Computed values

ZnLi2F4 [P4122] was studied in r²SCAN+U, scaled to measurement, where its Mn²⁺ emission energy (r2SCAN+U) equals 1.95 eV.
Zr2Sc2GeS8 [C2/m] was studied in r2SCAN, where its atomic volume equals 22.9 A^3/atom.
SnRh2Hf2Te [P-4m2] was studied in r2SCAN, where its theoretical min. direct gap equals 1.08 eV.
Within r2SCAN, Al2Cu3Y [Cmmm] is found to have a ΔHf of -0.45 eV atom⁻¹.
Within r2SCAN, Zr2RuSb2 [F-43m] is found to have a ΔHf of -0.71 eV atom⁻¹.
Ca4ReN4 [P-1] was studied in r2SCAN, where its ΔHf equals -0.93 eV atom⁻¹.
Within LDA, Sc2CsS3 [P-3m1] is found to have a ΔHf of -1.93 eV atom⁻¹.
SnMgCs2S4 [C2] was studied in r²SCAN+rVV10, where its ΔHf equals -1.26 eV atom⁻¹.
Within r2SCAN, PdMo2 [C2/m] (without spin polarization) is found to have an atomic volume of 15.4 A^3/atom.
Within r²SCAN+U, CuYO3 [C2] is found to have an atomic volume of 12.4 A^3/atom.
Zr3Y2C2N3 [I4/mmm] was studied in r2SCAN, where its atomic volume equals 13.5 A^3/atom.
Nb2Si [Fddd] was studied in r2SCAN, where its density equals 7.26 g/cm^3, its signed distance to the hull of all other phases (positive above) equals 29 meV/atom, its cohesive energy per atom equals 6.47 eV atom⁻¹ and its DOS(EF) equals 0.66 per eV per atom.